Computed values

We ran PET-OMAD-S (machine-learned potential) on Y2AlGaW2O12 in P-3 and found that its average volume per atom is 11.2 Å^3/atom.
When La3PAs2 in Immm is calculated with HSE06 hybrid DFT, the B_0 is 72 GPa.